First-principles data

ThNbN₃ (thorium niobium nitride) [Pnma]; HSE06; theoretical least direct gap: 1.17 eV; theoretical band gap with spin-orbit coupling: 1.11 eV; density: 9.41 g/cm³; energy above competing phases: 13 meV/atom
V₃B₇ (vanadium boride) [C2/m], (001) face; r2SCAN; surface energy: 1.6 J/m²
Ba₈Bi₃AsSe₂ [P2₁/m]; r2SCAN; volume: 42 Å³ per atom
Sr₂TeF₂ [I4/mmm]; RPA on RPBE's orbitals, for r2SCAN's lowest face; surface energy by the RPA: 0.54 J/m²
Zr3NiPt2In2Te [Imm2]; PBEsol; bulk modulus: 133 GPa
RbKCuVSe₄ [F222]; r2SCAN+rVV10; mean surface energy of the equilibrium shape: 0.30 J/m²; share of the equilibrium shape on its main form of face: 37 %; flatness of the equilibrium shape: 1.18; elongation of the equilibrium shape: 2.44; sphericity of the equilibrium shape: 0.82; formation energy of a 5 nm particle: -0.976 eV per atom
Ir2Ga [Pnma]; r2SCAN; formation energy: -0.2 eV per atom
TiTaB₃ (titanium tantalum boride) [Cmcm], (101) face; r2SCAN; work function: 4.3 eV
NdB₃C₃ [Pm3̄n]; r2SCAN; shear modulus: 209 GPa; Young's modulus: 494 GPa
beta-vanadium pentoxide [P2₁/m], (100) face; HSE06, with the vacuum from r2SCAN+rVV10; ionisation energy by HSE06: 9.73 eV; electron affinity by HSE06: 6.84 eV; vs experiment: V2O5 (Pmmn): electron affinity 6.46 eV
CaNiSi₂O₆ [C2/c]; r2SCAN+U; shear modulus: 70 GPa; Young's modulus: 176 GPa
Mn₂FeRh₄Sb (manganese iron rhodium antimonide) [Pmmn]; r2SCAN; largest atomic moment: 4.01 μB; magnetisation: 1.49 T; size of the spin polarisation at Fermi level: 49 %; lead of parallel spins over the best other order: 35 meV per magnetic atom
tetragonal arsenic pentoxide; HSE06; theoretical band gap: 3.7 eV
Lu3Pd2 [I4/mmm], (001) surface; r2SCAN+rVV10; work function: 3.7 eV
KHf₂S₄ (potassium hafnium sulfide) [Pnma]; r2SCAN; bulk modulus: 71 GPa
ScVO₃ (scandium vanadium oxide) [Ibca], (111) face; r2SCAN; surface energy: 1.1 J/m²